First-principles data

r2SCAN gives Sr2Al3Si (Pmm2) a bulk modulus of 49 GPa.
r²SCAN+rVV10 predicts that K3SbSe4 (R3c) has a bulk modulus of 17 GPa.
r2SCAN predicts that Mg5CuAu4 (P4/mmm) has a bulk modulus of 89 GPa.
r²SCAN+rVV10 predicts that La5Bi4Te (Immm) has a bulk modulus of 55 GPa.
r²SCAN+rVV10 predicts that Ir3AuBi8 (R-3) has a bulk modulus of 95 GPa.
r2SCAN gives RhPt2Zn5 (I4/mmm) a bulk modulus of 167 GPa.
r2SCAN predicts that SrCaO2 (I4_1/amd) has a bulk modulus of 104 GPa.
r²SCAN+rVV10 gives C20H18N4 (P-1) a bulk modulus of 14 GPa.